Computed values

compound  symmetry  system  functional  onset of the high-absorption region (α ≥ 10/μm) [eV]  R(589 nm) [%]  n(589 nm)  Im(ñ) at 589 nm  n(193 nm)  Im(ñ) at 193 nm
BaLa2PbO6  R-3  -  DFT (PBEsol)  2.914  16.62  2.376  0.000  1.918  1.183
orthorhombic RhKGeS4  Imma, orthorhombic  on the lattice of AgRhGeS4  DFT (r2SCAN)  2.082  34.40  3.765  0.502  2.183  1.697